1. (100)-oriented 180° domain boundary in polar orthorhombic ZrO$_2$, space group Pca2_1, with the tetragonal pattern reversed and the polar layers in register, at -1% biaxial strain across the polar axis: DFT-PBEsol (remark: not checked against measurements) domain-wall energy 190.9 mJ/m², barrier for the whole wall to move one step with oxygen crossing the cation plane 34.0 mJ/m², ΔP across the domain wall (oxygen crossing the cation plane) 131.0 μC cm⁻²